Calculations on an O atom (bonded to 2 In and 2 Ga at 1.87 to 2.47 Å) in amorphous In-Ga-Zn oxide (In:Ga:Zn = 4:2:3) (defect-free, quenched sample 3) with LAK on r2SCAN geometries (remark: such values missed their lab check; a learned potential made the glass) yield an oxygen-17 quadrupolar coupling C_Q of -2.53 MHz.
Calculations on an ordered monolayer of the aminosilane C8H21NSi (O-H* + R-SiMe2(NMe2) → O-SiMe2R* + HNMe2, R = butyl) on α-cristobalite SiO2(101) with 4.9 single silanols per nm² (2.45 molecules per nm², 2 per cell) with optB88-vdW on rev-vdW-DF2 geometries (remark: not checked against measurements) yield a grafting energy per molecule from the vapour onto the ungrafted surface (favourable when negative) of -1.30 eV.
Calculations on the reaction O-H* + Ru(tmm)(CO)3 → O-Ru(CO)3(tmm·H)* (Ru(tmm)(CO)3 = tricarbonyl(trimethylenemethane)ruthenium) at a full inhibitor layer of (dimethylamino)trimethylsilane (bound by SiMe3(NMe2) + H* → SiC3H9* + C2H7N; 2.5 per nm²) on amorphous HfO2 with 6.7 OH per nm² (1.19 nm² cell) with r2SCAN+rVV10 (remark: not checked against measurements; one patch of a glass that a learned potential made) yield a reaction energy with the products still adsorbed, referenced to the separated reactants of 0.47 eV.
Calculations on the gas-phase reaction Pt(MeCp)Me3 + HF → PtMe3F + MeCpH with transition-state theory on PBE0-D3(BJ) (remark: not checked against measurements; the saddle lies below the separated products; the barrier from the reactants' complex may be much higher) yield a log10 of the pseudo-first-order rate constant in s⁻¹ at 100 Pa of co-reactant and 200 °C of -4.7, a log10 of the pseudo-first-order rate constant in s⁻¹ at 100 Pa of co-reactant and 300 °C of -2.5 and a log10 of the pseudo-first-order rate constant in s⁻¹ at 100 Pa of co-reactant and 400 °C of -1.8.